- AgGa$_2$PSe$_2$ (I$\bar{4}$m2), +0.5% biaxial strain in the (001) plane: DFT-HSE06 lattice constant a 3.940 Å, lattice constant c 18.19 Å, density 5.130 g/cm³, mean distance to the nearest neighbour 2.444 Å, shortest distance from P to its first shell of neighbours 2.378 Å, longest distance from P to its first shell of neighbours 2.378 Å
- YNiCu (Pmma), +1% biaxial strain in the (100) plane: DFT-r2SCAN lattice constant a 3.975 Å, lattice constant b 3.739 Å, lattice constant c 7.191 Å, density 6.561 g/cm³, mean distance to the nearest neighbour 2.535 Å, shortest distance from Y to its first shell of neighbours 2.938 Å
- Zr$_2$Co$_2$Sn (P4/mbm), +1.5% uniaxial strain along [001]: DFT-r2SCAN lattice constant a 7.117 Å, lattice constant c 3.323 Å, density 8.268 g/cm³, mean distance to the nearest neighbour 2.646 Å, shortest distance from Zr to its first shell of neighbours 2.641 Å, longest distance from Zr to its first shell of neighbours 2.698 Å
- TiMn$_2$Te$_6$ (C2/m): rev-vdW-DF2 lattice constant a 16.67 Å, lattice constant b 3.726 Å, lattice constant c 7.946 Å, density 6.578 g/cm³, mean distance to the nearest neighbour 2.662 Å, β of the conventional cell 109.2 °